r²SCAN+rVV10 run on K₂RbCsCl₄ (No. 10), neutral vacancy on the Rb sublattice (V(Rb)), 32-atom host supercell, chemical potentials taken from the elemental phases (remark: doubtful: it includes the strain energy of another functional's geometry) finished: formation energy = 5.77 eV
PBEsol run on ScZrPSe (R3m), neutral Se interstitial, 52-atom cell, from the pure elements finished: formation energy = 2.90 eV